DFT results

formula & space group & method & remark & result \\
\hline
SrCaPd2 & Fm-3m & r2SCAN & - & volume per atom 23.5 Å³/atom \\
ZrCl$_4$ & Pca2$_1$, no. 29 & r2SCAN+rVV10 & - & K$_0$ 13 GPa \\
WCoNi$_4$ & C2/m, no. 12 & r2SCAN & - & W-site V$_{zz}$ 8.57 ×10²¹ V/m²; asymmetry parameter η of the W EFG tensor 0.78; Co-site V$_{zz}$ 2.62 ×10²¹ V/m²; asymmetry parameter η of the Co EFG tensor 0.54; Co quadrupolar coupling magnitude 26.6 MHz; Co NQR frequency ν$_{NQR}$ (highest line) 5.53 MHz \\
SrIr$_2$Zn$_2$ & I4/mmm, no. 139 & r2SCAN & - & product of resistivity and electron mean free path along the least favourable axis 69.1 ×10⁻¹⁶ Ω m² \\
TaNb$_5$Ru$_6$ & Immm, no. 71 & r2SCAN & - & Drude plasma energy ħΩ_p 3.85 eV; Fermi-surface rms average of v$_F$ 3.80 ×10⁵ m/s; figure of merit ρ$_{0λ}$ 14.0 ×10⁻¹⁶ Ω m²; minimum plasma energy ħω_p 3.48 eV; max. plasma freq. 4.46 eV; resistivity–mean free path product along the best axis 11.0 ×10⁻¹⁶ Ω m² \\
Rb2Li2PdO4 & C2/m & r2SCAN & - & volume per atom 12.9 Å³/atom \\
Ag$_5$AuZn$_6$ & Cmmm, no. 65 & r2SCAN & - & bare Drude plasma energy 8.70 eV; unscreened plasma energy (minimum over polarisation directions) 8.53 eV; Q$_{LSP}$ (−ε′/ε″) at 633 nm 2.3; α$_s$ (opaque sample) 17 %; visible light transmittance of a 10 nm film 41 %; bandwidth of hyperbolic dispersion 0.00 eV \\
CH10Cl3MnNO2 & P21/c & r2SCAN+U+rVV10 & - & ratio of bulk to shear moduli (K/G) 2.29; longitudinal elastic wave velocity (v$_l$) 4.09 km/s; transverse acoustic velocity 2.15 km/s; average acoustic velocity 2.40 km/s; Debye temperature 322 K; glass limit of κ$_{lat}$ 0.95 W/(m K) \\
RbCo(SO$_4$)$_2$ & P$\bar{1}$, no. 2 & r2SCAN+U & - & Co quadrupolar coupling magnitude 181 MHz; Co NQR frequency ν$_{NQR}$ (highest line) 38.7 MHz; S-site V$_{zz}$ -2.97 ×10²¹ V/m²; asymmetry parameter η of the S EFG tensor 0.61; S quadrupolar coupling magnitude 4.98 MHz; S NQR frequency ν$_{NQR}$ (highest line) 2.64 MHz \\
BaYAu$_2$Ge$_2$ & P$\bar{3}$m1, no. 164 & r2SCAN & metallic, and in good metals electrons carry most of the heat & ratio of bulk to shear moduli (K/G) 2.15; longitudinal elastic wave velocity (v$_l$) 3.60 km/s; transverse acoustic velocity 1.93 km/s; average acoustic velocity 2.16 km/s; Debye temperature 221 K; glass limit of κ$_{lat}$ 0.49 W/(m K) \\
KMnCl$_4$ & C2/c, no. 15 & r2SCAN+U+rVV10 & - & hole mass along an axis tilted 21° from [101] 4.5 m₀; hole mass along an axis tilted 21° from [10$\bar{1}$] 17 m₀ \\
Y$_3$Fe$_4$B$_4$C$_3$ & I4/mmm, no. 139 & r2SCAN & - & number of electrons in occupied 2p states per C atom 3.3; occupied C 2p band center relative to the Fermi level -3.49 eV \\
β-U$_3$O$_8$ & - & r2SCAN+U & - & ⟨V$_{Bader}$⟩(U) 15.1 Å3; ⟨V$_{Bader}$⟩(O) 15.6 Å3 \\
C$_{11}$H$_8$N$_4$ & P2$_1$/m, no. 11 & r2SCAN+rVV10 & - & average Bader charge of C 0.42 e; average Bader charge of H 0.07 e; average Bader charge of N -1.30 e \\
NaTl2VBr6 & R-3 & r2SCAN+U+rVV10 & - & absolute local spin moment on V including SOC 1.84 Bohr magnetons; spin contribution to the total magnetic moment with SOC 2.00 μB per formula unit \\
Nb2Ru3Ge2 & R3m & r2SCAN & - & number of electrons in occupied 4d states per Nb atom 4.0; normalized first moment of the occupied Nb 4d projected density of states about the VBM -2.94 eV; number of electrons in occupied 4d states per Ru atom 7.4; normalized first moment of the occupied Ru 4d projected density of states about the VBM -2.78 eV; number of electrons in occupied 4s states per Ge atom 1.3; normalized first moment of the occupied Ge 4s projected density of states about the VBM -9.43 eV \\
Rb$_2$LiAlBi$_2$ & Ibam, no. 72 & r2SCAN+rVV10 & - & Bi-site V$_{zz}$ -34.4 ×10²¹ V/m²; asymmetry parameter η of the Bi EFG tensor 0.03; Bi quadrupolar coupling magnitude 351 MHz; Bi NQR frequency ν$_{NQR}$ (highest line) 58.4 MHz \\
Ca2SnBi & P4/mmm & r2SCAN+rVV10 & - & ε″ (interband, 3 eV) 10; ε″ (interband, 5 eV) 7.1 \\
PtTeIBr & P2$_1$/m, no. 11 & r2SCAN+rVV10 & - & energy above the ground-state hull 3 meV per atom; E$_{coh}$ per atom 3.24 eV per atom; D$_{calc}$ 7.90 g/cm^3; formation energy E$_f$ calculated with spin–orbit coupling (SOC) -0.319 eV per atom \\
K$_2$NaVS$_4$ & Pmn2$_1$, no. 31 & r2SCAN+rVV10 & - & volume per atom 28.3 Å³/atom \\
Ba2Ta3WO12 & R-3m & r2SCAN+U & - & hydrostatic pressure coefficient of the energy gap 28.2 meV/GPa; calculated change in band gap per unit volumetric strain -2.86 eV; calculated slope of the minimum direct gap vs. ln(V/V$_0$) -2.50 eV; logarithmic derivative of the magnetic moment with respect to volume 0.09; bulk modulus 101 GPa \\
BaSc(AsO$_4$)$_2$ & C2/m, no. 12 & HSE06 & - & maximum absolute local magnetic moment on O (atomic-sphere integration) 0.41 Bohr magnetons \\
Mg$_8$PtIn$_2$ & Immm, no. 71 & r2SCAN & - & heat of formation -0.29 eV per atom \\
RbAgFe$_2$Cl$_8$ & C2/m, no. 12 & HSE06 & - & maximum absolute local magnetic moment on Fe (atomic-sphere integration) 3.93 Bohr magnetons; maximum absolute local magnetic moment on Cl (atomic-sphere integration) 0.15 Bohr magnetons \\